DFT results

DFT (r2SCAN) predicts that Zn2SrAs2 [P-3m1, no. 164] has a B_0 of 62 GPa.
r2SCAN+U gives MnZrAs2O8 [I-4m2, no. 119] a B_0 of 160 GPa.
DFT (r2SCAN) predicts that NiSc6P2 [P-62m, no. 189] has a B_0 of 92 GPa.
DFT (r2SCAN) predicts that IrCaAs [Cmcm, no. 63] has a B_0 of 110 GPa.